Calculated properties

one Hf atom on free-standing monolayer 1H-MoSe2 with O in place of one Se of the upper face, at its deepest site by r²SCAN+rVV10 (remark: at its deepest site the atom has taken the place of one Mo, which it pushed off; a lower state that displaces an atom of the sheet isn't counted) -> shortest Hf-Mo distance 2.59 angstrom